Calculated properties

low-density a-InGaZnO₄ model with ρ = 5.24 g·cm⁻³, Ga atom (with a share of the trapped electrons; neighbours O at 1.85, 1.86 and 1.97 Å; nearest metal Ga at 2.67 Å; 1.67 Å from the defect) at an O vacancy (charge 0; the missing O was bonded to 2 Ga and 1 Zn; nearest metals Ga at 1.6 Å, Ga at 1.7 Å, Zn at 2.6 Å, Ga at 3.3 Å and Zn at 3.5 Å)
functional: LAK on r²SCAN geometries
remark: such values missed their lab check; a learned potential made the glass
quadrupole coupling C_Q of ⁷¹Ga: 10.0 MHz
field-gradient asymmetry η: 0.12